Calculated properties

r2SCAN meta-GGA gives PtAl2 (Fm-3m) (fluorite-type structure, in shear on (110) along [1-10], other stresses relaxed) a lowest phonon frequency (over a small supercell's wavevectors without the translations, negative if imaginary, at 10.5% shear strain) of 1.59 THz.